1. Al(111) with one in four surface atoms substituted by Zn: r2SCAN+rVV10 (remark: the added element's arrangement is assumed) surface d-band centre of Zn, referenced to the Fermi energy -7.61 eV